{"compound": "Ti2Ru6B", "space_group": "Fm-3m", "method": "rVV10", "formation energy [eV/atom]": -0.29}
{"compound": "Ga2AgNaO4", "space_group": "No. 166", "system": "2 + 2 superlattice", "method": "MACE-MPA-0 (machine-learned potential)", "formation energy [eV/atom]": -1.52}
{"compound": "half-Heusler PdZrGe", "space_group": "No. 216", "method": "GGA-PBEsol", "formation energy [eV/atom]": -0.82}
{"compound": "In2Al3AsP4", "space_group": "R3m", "method": "r²SCAN", "formation energy [eV/atom]": -0.56}
{"compound": "ordered In0.5Ga0.5P0.5Sb0.5", "space_group": "No. 160", "method": "GGA-PBEsol", "formation energy [eV/atom]": -0.05}
{"compound": "Y2Se3", "space_group": "No. 12", "method": "HSE", "formation energy [eV/atom]": -2.17}
{"compound": "ordered SnCdSe0.5Te1.5", "space_group": "No. 160", "method": "r2SCAN+rVV10", "formation energy [eV/atom]": -0.38}
{"compound": "WVGeSi3", "space_group": "Cm", "method": "HSE", "formation energy [eV/atom]": -0.31}
{"compound": "GaCdCrF6", "space_group": "No. 149", "method": "DFT-LDA", "remark": "doubtful: it relaxed to a cell whose proportions differ from the given one's by over 8%", "formation energy [eV/atom]": -2.33}
{"compound": "HfZr2S5Se", "space_group": "P3m1", "method": "mBEEF", "remark": "doubtful: it includes the strain energy of another functional's geometry", "formation energy [eV/atom]": -1.67}
{"compound": "AlGaInYSb4", "space_group": "No. 6", "method": "DFT-LDA", "formation energy [eV/atom]": -0.19}
{"compound": "InTi4C2P", "space_group": "No. 187", "method": "HSE", "formation energy [eV/atom]": -0.98}